Computed values

With DFT-r2SCAN, we obtain for an O atom (bonded to 1 In, 1 Ga and 1 Zn; 3.51 Å from the defect) at an O vacancy (charge 0; the missing O was bonded to 1 In and 3 Zn; nearest metals In at 1.5 Å, Zn at 2.0 Å, Zn at 2.1 Å, Zn at 2.2 Å and Ga at 3.9 Å) in glassy InGaZnO4 (remark: not checked against measurements; a learned potential made the glass; with the core hole its sign may differ) an initial-state chemical shift of the O 1s binding energy from its mean in the defect-free film of -0.10 eV and an initial-state O 1s core-level binding energy shift relative to the same atom in the defect-free structure of 0.08 eV.